Calculated properties

- AlMe3 adsorbed on bare Si0.5Ge0.5(100), with buckled dimers (p(2×2)), coverage 0.82 per nm², reacted: split into AlC2H6 (on Ge and Si) and CH3 (on Si), 1 Al-C bond opened: r²SCAN+rVV10 (remark: this method missed its lab check; one random arrangement of the alloy) reactive adsorption energy (against half a free Al2Me6 molecule) -1.90 eV
- AlMe3 adsorbed on fluorinated rutile SnO2(110), with 4.7 terminal F and 4.7 bridging F per nm², coverage 0.78 per nm², reacted: its Al on 2 F, rearranged, and in the adsorbate 1 Al-C bond opened and 1 C-C bond formed: r²SCAN+rVV10 (remark: not checked against measurements; electrons probably enter the slab's conduction band, so it's sensitive to the cell and method; depends on the slab's thickness) reactive adsorption energy (against half a free Al2Me6 molecule) -3.08 eV
- AlCl₃ adsorption complex on clean Ta(110), coverage 0.81 per nm², reacted: split into Al (on Ta) and 3 × Cl (on Ta), 3 Al-Cl bonds opened: rev-vdW-DF2 (remark: the same calculation in r2SCAN+rVV10 missed its lab check) reactive adsorption energy (against half a free Al2Cl6 molecule) -3.77 eV
- AlMe3 adsorbed on bare Si(100), with buckled dimers (p(2×2)), coverage 0.85 per nm², reacted: split into AlC2H6 (on Si) and CH3 (on Si), 1 Al-C bond opened: rev-vdW-DF2//r²SCAN+rVV10 (remark: the same calculation in r2SCAN+rVV10 missed its lab check) reactive adsorption energy (against half a free Al2Me6 molecule) -2.14 eV